Computed values

Q: What does transition-state theory on optB88-vdW//r2SCAN+rVV10 give for the reaction Ru(tmm)(CO)3 → Ru(tmm)(CO)2* + CO (Ru(tmm)(CO)3 = tricarbonyl(trimethylenemethane)ruthenium) at a full inhibitor layer of bis(dimethylamino)dimethylsilane (bound by SiMe2(NMe2)2 + H* → SiC4H12N* + C2H7N; 2.0 per nm²), less one molecule per cell, on amorphous TiO₂ with 4.1×10¹⁴ OH/cm² (lateral cell area 1.46 nm², under 10 Pa of gas) (remark: not checked against measurements; one patch of a glass that a learned potential made; with estimated vibrations)?
A: The lg(r_net / s⁻¹) per site, competing pathways excluded, T = 150 °C is -9.8, the lg(r_net / s⁻¹) per site, competing pathways excluded, T = 250 °C is -8.1 and the lg(r_net / s⁻¹) per site, competing pathways excluded, T = 350 °C is -6.9.

Q: What does rev-vdW-DF2 with HSE06 band edges give for Sn on Ba's site in tetragonal BaTiO3 (P4mm) (with the pure elements as reservoirs) (remark: the perfect host is probably unstable at 0 K; not checked against measurements)?
A: The formation energy ΔEf with the Fermi level at the center of the bandgap is 4.37 eV and the equilibrium charge state for a mid-gap Fermi level is 0.00 e.

Q: What does RPBE at r2SCAN's lattice give for the Hᵢ–Ge_Si center in low quartz (SiO₂) (charge -1, C1 symmetry, local vibrational mode: the 2nd highest of 2, a bend or wag of H across its bond to O, in a phonon gap) (remark: its lab check passed, but had no case like this; the structure may be metastable in r2SCAN)?
A: The harmonic frequency is 949 cm-1.

Task: estimate the ωB97M-V//ωB97X-D3(BJ) result for gaseous IrOBr (name: bromooxoiridium).
Answer: Ir 5d character of the orbital vacated on vertical ionization 40 %, Ir 6s character of the orbital vacated on vertical ionization 39 %, O 2p character of the orbital vacated on vertical ionization 18 % and RMS radius of the orbital vacated by vertical ionization 1.4 Å

Q: What does ωB97M-V/C-PCM//B3LYP-D4 give for the aqueous reaction Br2 + GaCl2(PH2)(H2O) → PH2Br + GaBrCl2(H2O) (undissociated molecules at 1 mol/L in pure water, no explicit solvent) (remark: checked against only a few measurements)?
A: The reaction free energy at 25 °C is -186.5 kJ/mol.

Q: What does ωB97M-V//r2SCAN+rVV10 give for the reaction SiH4(g) + Cl* → H* + SiH3Cl(g) (exchange with a surface group; the two bonds swap partners) at a surface Ge atom next to Si on Cl-covered Si(001)-2×1 (2.36 nm² cell) (remark: not checked against measurements; includes a rearrangement after desorption; other bonds change too)?
A: The desorption energy of the volatile product is 0.05 eV.

Task: estimate the PW6B95-D3(BJ)//ωB97X-D3(BJ) result for BCl₃ + CH₃CH(CH₃)OH → BCl₂OCH(CH₃)₂ + HCl (gas-phase protonolysis).
Answer: reaction enthalpy ΔHr (298 K) -70.2 kJ/mol

Q: What does r2SCAN + Landauer transport give for the asymmetric 27.8° grain boundary (2 -8 7)/(-10 4 1) (Σ13) in L12 Al3Li (remark: this method missed its lab check on pure metals' clean boundaries)?
A: The areal resistance is 0.728 fΩ m², the mean electron reflection probability is 40.2 % and the specific Landauer conductance (per unit area) is 0.5519 ×10¹⁵ S/m².

Q: What does scalar-relativistic ωB97M-V give for an isolated pair of neutral Al and Sc atoms (lowest electronic state found, relative to the separate atoms) (remark: not checked against measurements)?
A: The interaction energy at a separation of 1 Å is 75.52 eV, the interaction energy at a separation of 1.1 Å is 49.59 eV, the interaction energy at a separation of 1.2 Å is 32.13 eV, the interaction energy at a separation of 1.3 Å is 21.09 eV, the interaction energy at a separation of 1.4 Å is 14.10 eV and the interaction energy at a separation of 1.5 Å is 9.623 eV.

Q: What does HSE give for W-site Ru paired with a neighbouring S vacancy in free-standing ML 2H-WS₂ (remark: such sites, shapes and spins missed their lab check)?
A: The net magnetic moment from spin at q = +1 is 1 Bohr magnetons, the dNN(Ru–S), q = +1 is 2.33 Å, the QB(Ru) at q = +1 is 0.38 e, the net magnetic moment from spin at q = 0 is 0.0 Bohr magnetons, the dNN(Ru–S), q = 0 is 2.32 Å and the QB(Ru) at q = 0 is 0.41 e.

Task: estimate the r2SCAN+rVV10 result for a vacuum-separated Hf₀.₅Zr₀.₅O₂ (001) slab containing 6 cation planes and constructed from the antipolar orthorhombic structure (space group Pbca) (indexing cell: 10.0 × 5.2 × 5.1 Å, cation order: alternating Hf/Zr planes, biaxial strain: +1.5%, adsorbates: none) (remark: not checked against measurements; the k-mesh can miss a band edge).
Answer: χ (bulk CBM, two-surface average) 3.87 eV

Task: estimate the RPBE + transition-state theory with a kT/h prefactor result for Si dangling bond back-bonded to two Si and one O near the interface of the HfO₂/SiO₂/Si(001) stack (0.6 Å into the Si from interface 1, the upper (001) face of Si against SiO2, total charge 0, reaction: Si-H + H2O → Si-OH + H2) (remark: one path at one site in one model; the products have a lower arrangement; not checked against measurements).
Answer: log10 kr (s⁻¹, ZPE-corrected, T = 125 °C) -4.1 and log10 kr (s⁻¹, ZPE-corrected, T = 400 °C) 3.1

Task: estimate the r2SCAN+rVV10//rev-vdW-DF2 result for the reaction 3 Mo(PF3)6(g) + 1/2 Si2H6(g) → Mo3Si(s) + 18 PF3(g) + 3/2 H2(g) (remark: this method missed its lab check, putting depositions too far uphill).
Answer: ΔE_rxn (electronic) 11.50 eV, Gibbs reaction energy at 200 °C, all gases at 1 bar each -2.17 eV, Gibbs reaction energy at 300 °C, all gases at 1 bar each -4.74 eV and Gibbs reaction energy at 400 °C, all gases at 1 bar each -7.26 eV

Q: What does r2SCAN+rVV10 give for Ruᵢ in GeAsSe (No. 52)?
A: The ruthenium Bader net charge at a total defect charge of +2 is 0.03 e, the ruthenium Bader net charge at a total defect charge of +1 is -0.02 e, the ruthenium Bader net charge at a total defect charge of 0 is -0.10 e, the ruthenium Bader net charge at a total defect charge of -1 is -0.12 e and the ruthenium Bader net charge at a total defect charge of -3 is -0.24 e.

Task: estimate the B2GP-PLYP-D3(BJ)//ωB97X-D3(BJ) result for the AlFI⁻ + F dissociation channel of electron attachment to an isolated AlF₂I molecule (remark: not checked against measurements).
Answer: minimum energy thermochemically required for the reaction at 0 K 4.17 eV

Q: What does r2SCAN+rVV10 give for TiN(100) slab, initially bare, with H surface coverage of 1.4 atoms per square nanometre (surface area of 0.71 nm² per cell)?
A: The mean QTAIM (Bader) atomic charge of added H bonded to 1 Ti is -0.53 e and the average H–Ti distance for added H with 1 bonded Ti neighbours is 1.757 Å.